Calculations on Ru8Ge2BP (space group I4mm) with revTPSS yield a density of states N(E) averaged over approximately EF ± 0.4 eV of 0.867 states/eV per atom.
With r²SCAN+rVV10, we obtain for neutral Hᵢ in S phase (MgCuAl₂) (32-atom cell) a density of states N(E) averaged over approximately EF ± 0.4 eV of 0.240 states/eV per atom.
With PW91, we obtain for Ni(Co) in B2 CoAl (25% Ni) a density of states N(E) averaged over approximately EF ± 0.4 eV of 0.517 states/eV per atom, a spin polarisation near the Fermi level of 15.86 %, a total spin magnetic moment of the cell of 0.783 μB and a highest spin moment of any atom of 0.263 μB.
With PBE, we obtain for Ta(Nb) in WC-type NbN (12.5% Ta) a density of states N(E) averaged over approximately EF ± 0.4 eV of 0.118 states/eV per atom.
With PBEsol, we obtain for Al₃InC₂O₂ (space group P3m1, trigonal) a density of states N(E) averaged over approximately EF ± 0.4 eV of 0.100 states/eV per atom.
With LDA, we obtain for neutral V(Mo) in ZrMo₂ (space group I4₁/amd, tetragonal) (under -0.8% of biaxial strain in the (001) plane, 24-atom cell) a density of states N(E) averaged over approximately EF ± 0.4 eV of 0.851 states/eV per atom.
Calculations on Ga substituting for Cd (next to 6 Se) in Sn2Cd2SSe3 (space group Pm) (12.5% Ga) with LDA yield a density of states N(E) averaged over approximately EF ± 0.4 eV of 0.175 states/eV per atom.
Calculations on SrAg₂AlSb (space group I4mm, tetragonal) with LDA yield a density of states N(E) averaged over approximately EF ± 0.4 eV of 0.289 states/eV per atom.
Calculations on NiIn3 (space group C2/m) with revTPSS yield a density of states N(E) averaged over approximately EF ± 0.4 eV of 0.469 states/eV per atom.
With PBE, we obtain for Cd substituting for In (next to 2 Ag and 4 Ni) in Ni5AgIn6 (space group Pmmm) (16.7% Cd) a density of states N(E) averaged over approximately EF ± 0.4 eV of 0.578 states/eV per atom.
Calculations on neutral V(Ni) (site 2 of 2) in Ni₃Si (space group P4/mmm, tetragonal) (under +2% of biaxial strain in the (001) plane, 32-atom cell) with PBEsol yield a density of states N(E) averaged over approximately EF ± 0.4 eV of 0.556 states/eV per atom.
Calculations on Pt(Cu) in Co₂NiCu (space group Pmm2, orthorhombic) (12.5% Pt) with PBE yield a density of states N(E) averaged over approximately EF ± 0.4 eV of 1.106 states/eV per atom, a spin polarisation near the Fermi level of -67.35 %, a total spin magnetic moment of the cell of 30.95 μB and a highest spin moment of any atom of 1.648 μB.
Calculations on LiCu₂P₂ (space group I4/mmm, tetragonal) with PBE yield a density of states N(E) averaged over approximately EF ± 0.4 eV of 0.203 states/eV per atom.
Calculations on neutral V(Ta) in Ta₆CN₂ (space group P312, trigonal) (27-atom cell) with PBEsol yield a density of states N(E) averaged over approximately EF ± 0.4 eV of 0.375 states/eV per atom.
With revPBE, we obtain for YB2 (space group Cmmm) a density of states N(E) averaged over approximately EF ± 0.4 eV of 0.335 states/eV per atom.
With PBEsol, we obtain for W(Nb) in Nb₂N (space group P-3m1, trigonal) (1 in 18) a density of states N(E) averaged over approximately EF ± 0.4 eV of 0.469 states/eV per atom.
Calculations on SrPd₄Pt (space group Cmmm, orthorhombic) with r²SCAN+rVV10 yield a density of states N(E) averaged over approximately EF ± 0.4 eV of 0.747 states/eV per atom.
Calculations on ThTiB₄ (space group Cmmm, orthorhombic) with r2SCAN yield a density of states N(E) averaged over approximately EF ± 0.4 eV of 0.298 states/eV per atom.
Calculations on Ta(W) in WAl₄ (space group I4/m, tetragonal) (1 in 5) with PW91 yield a density of states N(E) averaged over approximately EF ± 0.4 eV of 0.465 states/eV per atom.
Calculations on Ag with rSCAN (remark: doubtful) yield a density of states N(E) averaged over approximately EF ± 0.4 eV of 0.255 states/eV per atom.
Calculations on GeSiCSn (space group R3m) with PBE yield a density of states N(E) averaged over approximately EF ± 0.4 eV of 0.219 states/eV per atom.
With PBEsol, we obtain for GaAlNAs (space group P3m1) a density of states N(E) averaged over approximately EF ± 0.4 eV of 0.093 states/eV per atom.
Calculations on CaPd₂Ge₂ (space group I4/mmm, tetragonal) with PBE yield a density of states N(E) averaged over approximately EF ± 0.4 eV of 0.530 states/eV per atom.
Calculations on Ga₃AlN₃P (space group P3m1, trigonal) with revPBE yield a density of states N(E) averaged over approximately EF ± 0.4 eV of 0.061 states/eV per atom.